crystal; space group; functional; surface energy [J/m²]
cadmium carbodiimide(112̄0) surface; R3̄m, rhombohedral; DFT (r2SCAN); 0.57